{"compound": "cubic K4CaU3O12", "space_group": "Im-3m", "method": "r2SCAN", "energy separation ΔE to the next valence band [eV]": 0.00}
{"compound": "rhombohedral Rb2SrBe2H8", "space_group": "R-3m", "method": "r²SCAN+rVV10", "energy separation ΔE to the next valence band [eV]": 0.40}
{"compound": "triclinic Ba2UO2(PO4)2", "space_group": "P-1", "method": "r2SCAN", "energy separation ΔE to the next valence band [eV]": 0.04}
{"compound": "rhombohedral RbNaLiSb", "space_group": "R3m", "method": "r²SCAN+rVV10", "energy separation ΔE to the next valence band [eV]": 0.00}
{"compound": "tetragonal CaCu2Si8O20", "space_group": "P-421c", "method": "r2SCAN", "energy separation ΔE to the next valence band [eV]": 0.00}
{"compound": "monoclinic C9H15N9OZn", "space_group": "Cc", "method": "r²SCAN+rVV10", "energy separation ΔE to the next valence band [eV]": 0.00}
{"compound": "trigonal Cs3BiU2S9", "space_group": "P-3m1", "method": "r²SCAN+rVV10", "energy separation ΔE to the next valence band [eV]": 0.00}
{"compound": "orthorhombic K2NaLiTe2", "space_group": "Ibam", "method": "r²SCAN+rVV10", "energy separation ΔE to the next valence band [eV]": 0.00}
{"compound": "marcasite-type OsP2", "space_group": "Pnnm", "method": "r2SCAN", "energy separation ΔE to the next valence band [eV]": 0.00}
{"compound": "CsRb2Mg2Cl7", "space_group": "I4/mmm", "method": "r²SCAN+rVV10", "energy separation ΔE to the next valence band [eV]": 0.00}
{"compound": "triclinic C10H4F4O2", "space_group": "P-1", "method": "r²SCAN+rVV10", "energy separation ΔE to the next valence band [eV]": 0.03}
{"compound": "cubic TiTcPtAl", "space_group": "F-43m", "method": "r2SCAN", "energy separation ΔE to the next valence band [eV]": 0.00}
{"compound": "trigonal LiSrRhF6", "space_group": "P312", "method": "r2SCAN", "energy separation ΔE to the next valence band [eV]": 0.00}
{"compound": "Tl2CdBr3F", "space_group": "Immm", "method": "r²SCAN+rVV10", "energy separation ΔE to the next valence band [eV]": 0.20}
{"compound": "C15H21N2P", "space_group": "P-1", "method": "r²SCAN+rVV10", "energy separation ΔE to the next valence band [eV]": 0.01}
{"compound": "monoclinic ScGaAl2S6", "space_group": "C2/c", "method": "r2SCAN", "energy separation ΔE to the next valence band [eV]": 0.21}
{"compound": "Pb5V3O12Cl", "space_group": "P63/m", "method": "r2SCAN", "energy separation ΔE to the next valence band [eV]": 0.00}
{"compound": "Ag2ZnPdF6", "space_group": "P21/c", "method": "r2SCAN", "energy separation ΔE to the next valence band [eV]": 0.00}
{"compound": "triclinic C17H17ClN2O", "space_group": "P-1", "method": "r²SCAN+rVV10", "energy separation ΔE to the next valence band [eV]": 0.00}
{"compound": "monoclinic C14H10O8", "space_group": "C2/c", "method": "r²SCAN+rVV10", "energy separation ΔE to the next valence band [eV]": 0.08}
{"compound": "orthorhombic BaErAgTe3", "space_group": "Cmcm", "method": "r²SCAN+rVV10", "energy separation ΔE to the next valence band [eV]": 0.01}
{"compound": "C13H9AuCl3N", "space_group": "P-1", "method": "r²SCAN+rVV10", "energy separation ΔE to the next valence band [eV]": 0.00}
{"compound": "cubic KYRuH6", "space_group": "F-43m", "method": "r2SCAN", "energy separation ΔE to the next valence band [eV]": 0.00}
{"compound": "orthorhombic Cs2Li3GaS4", "space_group": "Ibam", "method": "r2SCAN", "energy separation ΔE to the next valence band [eV]": 0.02}